{"compound": "silylated a-SiO2 (OSiMe3: 2.1 nm⁻², OH: 2.1 nm⁻²)", "system": "etch step (*O)3Si(OH) + HF(g) + NH3(g) → (*O)2SiF(OH) + *OH + NH3(g) (HF breaking the Si-O back bond, with NH3 as the proton's relay), at the Si that starts bonded to O at 1.60, O at 1.61, O at 1.62 and O at 1.65 Å, whose 1.61 Å bond breaks, 1.45 nm² cell", "method": "r²SCAN+rVV10", "remark": "not checked against measurements; a proton is already shared or passed in the adsorbed state; one patch of a glass that a learned potential made; one site of one small amorphous model", "E(slab with both reactants co-adsorbed) − E(slab) − ΣE(isolated molecules) [eV]": -1.56}